Simulation summary

* CaAu2Bi in Amm2: r2SCAN average Bader volume of Ca 14.0 Å3, average Bader volume of Au 27.6 Å3, average Bader volume of Bi 28.6 Å3
* C7H10F6O4 in C2/c: r2SCAN+rVV10 electron effective mass along a direction 3° from the reciprocal axis c* 0.80 m_0, electron effective mass me* along the b direction 1.9 m_0, conduction-band effective mass at 3° from the a axis 3.5 m_0
* C7H3NO6U in P2_1/c: r2SCAN + spin-orbit coupling VB spin splitting 0.00 meV, coefficient α of the SOC-induced valence-band spin splitting 0.00 eV Å, conduction-band spin splitting Δc 0.00 meV, spin-splitting coefficient αCB 0.00 eV Å
* MnCoSi2 in P4/mmm: r2SCAN average QTAIM charge of Mn -0.21 e, average QTAIM charge of Co -0.64 e, average QTAIM charge of Si 0.43 e
* Rb2K3NaF6 in C2/m: r2SCAN size of the Na NMR quadrupolar coupling CQ 1.35 MHz, highest ν_NQR(Na) 0.704 MHz
* ErVF6 in Fm-3m: r2SCAN+U formation energy per atom -3.8 eV atom⁻¹
* FeAl2O4 in P1: r2SCAN+U average Bader volume of Fe 10.6 Å3, average Bader volume of Al 3.3 Å3, average Bader volume of O 12.7 Å3
* VSbS2 in C2/c: r2SCAN shear modulus G 19.7 GPa, Young's modulus 53.9 GPa, lateral contraction ratio ν 0.37, ρ 4.74 g cm⁻³, bulk modulus under hydrostatic loading 67.7 GPa, AU 7.3
* CaAsSe3 in P2_1/c: r2SCAN + spin-orbit coupling VB spin splitting 0.00 meV, coefficient α of the SOC-induced valence-band spin splitting 0.00 eV Å, conduction-band spin splitting Δc 0.00 meV, spin-splitting coefficient αCB 0.00 eV Å
* Mg2CoH4 in Cmcm: r2SCAN shifted to the HSE06 gap na(589 nm) 2.80, index of refraction for b-polarized light (589 nm) 3.56, refractive index nc at 589 nm 3.58
* Ca2Co2Ir3B4 in Fmmm: r2SCAN imaginary part of the interband dielectric function at 0.5 eV 31, imaginary part of the interband dielectric function at 0.75 eV 27, imaginary part of the interband dielectric function at 1 eV 31, imaginary part of the interband dielectric function at 1.25 eV 31, imaginary part of the interband dielectric function at 1.5 eV 23, imaginary part of the interband dielectric function at 2 eV 16
* Sr6RhPt in Amm2: r2SCAN+rVV10 Sr 4d PDOS at EF (states/eV/Sr atom) 0.54, Rh 4d PDOS at EF (states/eV/Rh atom) 0.32, Pt 5d PDOS at EF (states/eV/Pt atom) 0.092